Formula; Symmetry; System; Theory; Remark; Result
O-site N near the a-Al2O3/a-InGaZn4O7 interface; -; distance to interface 1 = 2.3 Å, in a-Al2O3, Al coordination number 4; hybrid DFT (HSE06); "one site in one model; includes a wider rearrangement of the stack; not converged with the cell's size; this method missed its lab check"; "trap energy ET − EV for the +4/0 transition, with respect to the a-InGaZn4O7 valence band 1.86 eV; E_CBM(a-InGaZn4O7) − ε(+4/0) 0.62 eV; trap energy ET − EV for the +4/0 transition, with respect to the a-Al2O3 valence band 1.83 eV; E_CBM(a-Al2O3) − ε(+4/0) 3.60 eV"
amorphous In-Ga-Zn-O (In:Ga:Zn = 4:1:1); -; "O atom (bonded to 1 In, 1 Ga and 1 Zn; to 2 In, 1 Ga and 1 Zn without the defect; 3.11 Å from the defect) at an O vacancy holding one H (charge +1; as H on metal; the missing O was bonded to 4 In; nearest metals In at 2.1 Å, In at 2.3 Å, In at 2.5 Å, In at 2.6 Å and Ga at 3.3 Å)"; HSE06 on r2SCAN geometries; "such values missed their lab check; a learned potential made the glass"; ¹⁷O quadrupolar coupling constant C_Q 4.71 MHz
the aqueous equilibrium [Bi(C2H5NO2)(OH)(H2O)3]²⁺ + C2H4NO2⁻ ⇌ [Bi(C2H4NO2)2(H2O)4]⁺; -; ligand, in any protonation state: glycinate; PBE0-D3(BJ)/SMD//B3LYP-D4 with 12 explicit outer waters; "the same calculation in ωB97M-V/SMD missed its lab check; the method's mean absolute error on like measurements is 3.3 log units"; log10 of the complex formation constant at 25 °C 7.7
alpha-Al2O3; R-3c; Os on Al's site, charge -2, spin 1/2, about C1 symmetry, nucleus: Os with 6 O at 2.08 to 2.39 Å, part of the defect and with the most spin; DD-PBE0 on HSE06 geometries; "transition-metal guests' couplings missed their lab check; this charge is never the stable one; much of the isotropic part may be the PAW potential's error; the PAW potential made test molecules' isotropic parts too large; the orbital term is left out, and may be large; the isotropic part lacks core polarization"; ¹⁸⁹Os HFC constant a_iso 733 MHz
Rh(111) slab, initially bare, with O surface coverage of 8.0 atoms per square nanometre; -; removal of one surface atom as RhO2(g), 0.75 nm² surface cell; r2SCAN+rVV10; "not checked against measurements; an upper bound; r2SCAN+rVV10's magnetism here may be an artefact"; ΔE_removal at the most favorable site found, with any ligands drawn from the surface 6.74 eV
SiBrI adsorbate on the Si-terminated (021) surface of ZrSi2 (axis setting c < a < b); -; -; rev-vdW-DF2; this method missed its lab check; E_form using HBr, SiH4, HI and H2 gases as references -2.62 eV
TiN(100) (clean surface); -; "Br atom (in Br3Si; bonded to Si) of reacted SiBr4 (split into Br3Si (on Ti) and Br (on Ti)), adsorbed at a surface density of 0.86 × 10¹⁴ per cm²"; r2SCAN ΔSCF on r2SCAN+rVV10 geometries; "not checked against measurements; other products may be lower; a charge-transfer final state, so the main line may lie higher"; "Br 3d5/2 binding energy shift relative to Br bonded to Si in gas-phase SiBr4 (work function of the adsorbate-free surface added) -4.01 eV; Br 3d5/2 BE shift due to final-state effects, referenced to Br bound to Si in SiBr4 vapor (WF of the adsorbate-free surface added to the BE) -1.85 eV"
zircon-type ZrSiO4; -; substitutional manganese on the silicon site (MnSi); DD-RSH-CAM; "the carriers may be the host's own; a charge may not be stable; this method missed its lab check"; maximum stable charge state 3 e
non-crystalline HfO2 layer over a non-crystalline InGaZnO4 underlayer; -; "added O atom (bonded to 3 Hf at 2.03 to 2.28 Å; 5.7 Å into the amorphous HfO2 from the interface) at interstitial O (charge -2; 5.8 Å into the amorphous HfO2 from the interface) in a stack"; hybrid DFT (HSE06); "one small model of the interface; includes a wider rearrangement of the stack; atoms move off their sites"; q_IAO(O) in the ground state -0.77 e
otherwise clean GaN(10-10); -; "reaction NH3(g) + Cl* → NH2* + HCl(g) (exchange with a surface group; the molecule's H atom bonds to the surface group's Cl atom, and the rest of the molecule stays on the surface) at a surface Ga atom, a neighbouring N bears H, 1.32 nm² cell"; ωB97M-V//r2SCAN+rVV10; "not checked against measurements; a higher saddle may lie on the way; the barrier may be largely the molecule's release from another site"; "surface reaction barrier from the adsorbed reactant, E_act 2.98 eV; relative energy of the transition state (zero = separated reactants) 1.11 eV; barrier for the back reaction of the adsorbed products 0.24 eV; overall reaction barrier, maximum energy rise from any state to a subsequent state, including product desorption 3.38 eV"
aqueous cleavage of the Si-O bond of SiF3-OAl(OH)3⁻ (a cluster model of a silicate of Al) by water; -; 3 additional explicit water molecules, pure water, associative mechanism; r2SCAN-D4/SMD//B3LYP-D4; "this method missed its lab check; includes the metal's uptake of water; the metal may hold too few waters; forms with a further bridge, which can be much lower, were left out"; "ΔG(separated reactants → reactant complex) at 25 °C -0.2 kJ mol⁻¹; G(TS1) − G(separated reactants) for Si–O formation at 25 °C 14.9 kJ mol⁻¹; G(first intermediate, adduct) − G(separated reactants) at 25 °C 4.7 kJ mol⁻¹; Gibbs free energy change from the isolated reactants to the second transition state (hydrogen transfer) at 25 °C 15.1 kJ mol⁻¹; ΔG(IM2) relative to isolated reactants (adduct, T = 25 °C) -1.5 kJ mol⁻¹; TS3 free energy referenced to the free reactants (H transfer, 25 °C) 3.9 kJ mol⁻¹"
Sn_i in amorphous W36Si14N50; -; initially placed in the largest voids and relaxed, averaged over sites; DFT (r2SCAN); "this method missed its lab check; a learned potential made the glass; an estimate, as the glass settled further at some sites; other atoms move most in some hops; some hops don't start from their lowest state; single hops understate the barrier to diffusion"; solution energy at the saddle point of the lowest-barrier hop, relative to bulk Sn 3.39 eV
non-crystalline Ga-Zn oxide of metal composition Ga:Zn = 1:5; -; "O atom (bonded to 1 Ga and 2 Zn; to 1 Ga and 3 Zn without the defect; 2.71 Å from the defect) at an O vacancy (charge +2; the missing O was bonded to 1 Ga and 2 Zn; nearest metals Zn at 2.2 Å, Zn at 2.3 Å, Ga at 2.7 Å, Ga at 3.1 Å and Zn at 3.3 Å)"; LAK on r2SCAN geometries; "such values missed their lab check; a learned potential made the glass; includes a lasting rearrangement of the glass"; ¹⁷O quadrupolar coupling constant C_Q 4.35 MHz
clean nickel (111) surface; -; ordered monolayer of the phosphonic acid C12H27O3P (R-PO(OH)2 → RPO3* + H2, R = dodecyl), surface density 3.85 molecules per nm², 1 in each cell; r2SCAN+rVV10 on rev-vdW-DF2 geometries; "not checked against measurements; uncertain by about 0.2 μB"; ΔM_spin of the FM slab upon adsorption 0.4 μB per molecule
interstitial H near the interface of SiO2 on the polar faces of 4H-SiC (model 3); -; 3.1 Å into the amorphous SiO2 from interface 1, the Si face, (0001), of 4H-SiC against SiO2, bonded to 1 O at charge +1, bonded to 1 Si at charge -1; TASK; "one site in one model; its rebonding leaves an atom further out short of a bond; the defect moves or rebonds away from this site; its depth differs with its charge; the same calculation in HSE06 missed its lab check"; defect effective U parameter centered on charge state 0 0.35 eV
amorphous In-Zn oxide (In:Zn = 5:1); -; "O atom (neighbours In at 2.07 Å (which has 5 O), In at 2.07 Å (6 O), In at 2.26 Å (6 O), In at 2.48 Å (6 O); 2.74 Å from the defect) at an O vacancy (charge +2; the missing O was bonded to 1 In and 2 Zn; nearest metals In at 2.2 Å, Zn at 2.3 Å, Zn at 2.5 Å, In at 3.2 Å and In at 3.7 Å)"; r2SCAN with half a core hole; "such values missed their lab check; a learned potential made the glass"; "O K-edge absorption onset shift relative to the same atom without the defect -0.74 eV; O K-edge NEXAFS centroid shift referenced to the same atom without the defect -0.19 eV"
bare β-Si3N4(0001); -; reaction Ti(NMe2)4 → Ti(NMe2)3* + NMe2* (dissociative adsorption), 1.50 nm² supercell; rev-vdW-DF2//r2SCAN+rVV10; "r2SCAN+rVV10 missed its lab check on barriers; a lower path may exist"; "E(TS) − E(adsorbed reactants) 0.88 eV; transition state energy ETS referenced to the non-interacting reactants -4.54 eV"
SiMe3(NHSiMe3) adsorbed on bare GaAs(110); -; coverage 0.74 × 10¹⁴ cm⁻², molecular state; rev-vdW-DF2//r2SCAN+rVV10; the same calculation in r2SCAN+rVV10 missed its lab check; E_slab+ads − E_slab − E_ads,free -0.63 eV
Ge(001)-2×1 with H termination outside the reaction site and one Ga substituted for the first atom's dimer partner; -; reaction Cl* + H* → HCl(g) (recombinative desorption) at neighbouring atoms of two dimers in one row (Ge-Cl and Ge-H), no H bonded to Ga, surface unit cell of 2.56 nm²; r2SCAN+rVV10; not checked against measurements; energy of reaction to the separated products 2.19 eV
non-crystalline Ga-Zn oxide of metal composition Ga:Zn = 2:1; -; "O atom (neighbours Ga at 1.91 Å (which has 3 O), Zn at 1.94 Å (4 O), Zn at 2.11 Å (4 O), Zn at 2.13 Å (4 O); 2.37 Å from the defect) at an O vacancy (charge 0; the missing O was bonded to 2 Ga and 1 Zn; nearest metals Ga at 1.4 Å, Ga at 1.5 Å, Zn at 2.1 Å, Zn at 3.1 Å and Ga at 3.1 Å)"; HSE06 on r2SCAN geometries; "such values missed their lab check; a learned potential made the glass"; "¹⁷O quadrupolar coupling constant C_Q 2.17 MHz; electric field gradient asymmetry parameter 0.78"
O vacancy with added F near the amorphous La2O3/amorphous SiO2 interface; -; distance from interface 1 into the amorphous La2O3: 2.4 Å; hybrid DFT (HSE06); "one site in one model; a lower structure may be missing; not checked against measurements"; "binding energy (positive if bound) relative to interstitial F 5.2 Å into the amorphous La2O3, Fermi level at the VBM of amorphous La2O3 1.09 eV; Eb (positive if bound) vs. interstitial F 5.2 Å into amorphous La2O3, EF at mid-gap of amorphous La2O3 1.09 eV"
Br atom transfer from adsorbed CH3Br to the Si-terminated Mo5Si3(110) surface, leaving CH3*; -; -; harmonic transition-state theory on RPBE//rev-vdW-DF2; -; "log10 of the reverse rate constant in s⁻¹ at 300 °C, per site at unit coverages -2.0; common logarithm of the reaction probability per molecule striking the surface from the gas at 300 °C -4.9"
aqueous conversion of [Y(H2PO4)2(H2O)6]⁺ (square antiprismatic, singlet, ligand bound by 2 phosphoryl O, protonated at phosphoryl O ×4) to [Y(H2PO4)2(H2O)5]⁺ (dodecahedral, singlet, ligand bound by 2 phosphoryl O and 1 phosphoryl OH, protonated at coordinated phosphoryl O and phosphoryl O ×3); -; "balanced by liquid water; ligand, in any protonation state: phosphate"; PBE0-D3(BJ)/SMD//B3LYP-D4 with no outer waters; not checked against measurements; standard ΔG at 25 °C 13.4 kJ mol⁻¹
monoclinic ZrO2; -; substitutional copper on the zirconium site (CuZr), spin magnetic moments of 0 and 1 μB in charge states -1 and -2, respectively; DFT (r2SCAN); "the spin is unsure; such energies were too low in their lab check"; "vertical emission energy for radiative capture of an electron by the defect in charge state -1 1.97 eV; vertical defect-to-conduction-band transition energy, initial charge -2 3.80 eV"